Crystal  System  Method  Remark  ΔE_B(Zn 1s, initial state) with respect to the pristine-film Zn average [eV]  Initial-state contribution to the Zn 1s binding energy shift, referenced to the same atom with no defect present [eV]
amorphous InGaZnO4  Zn atom (bonded to 5 O; to 4 O without the defect; 2.65 Å from the defect) at interstitial H (charge -1; as a hydroxyl; nearest metals Zn at 2.1 Å, Ga at 2.4 Å, In at 2.5 Å, Zn at 2.6 Å and Zn at 2.7 Å)  r2SCAN meta-GGA  not checked against measurements; a learned potential made the glass; metals trap two of the electrons, and in HSE06 such forms are almost never as stable as charge +1; includes a lasting rearrangement of the glass; without the cell's charged background, about 0.2 eV higher per unit of positive charge; with the core hole its sign may differ  0.03  0.27